Calculated properties

Compound & Space group & Case & Functional & Remark & Result \\
\hline
trigonal Si4Ge3C & P3m1 & - & GFN1-xTB (tight binding) & - & volume 20 Å^3/atom \\
tetragonal ordered Cs0.25K0.5Na0.25 & P4/mmm & - & SCAN & doubtful: it includes the strain energy of another functional's geometry & ΔH_mix relative to CsK3 (P4/mmm) and CsNa3 (P4/mmm) 6.269 meV atom⁻¹ \\
trigonal Zn3S2Se & P3m1 & neutral Se vacancy (V_Se) (site 1 of 2), 36-atom cell & r2SCAN & - & mean outward NN displacement Δr around the defect -0.325 angstrom; maximum host-atom displacement 0.532 angstrom \\
orthorhombic CaSn (010) & Cmcm & 5.6 Å film & LDA & - & mean nearest-neighbor separation 3.058 angstrom; distance between the top and bottom atomic planes of the slab 2.806 angstrom; shortest nearest-neighbor distance 2.926 angstrom \\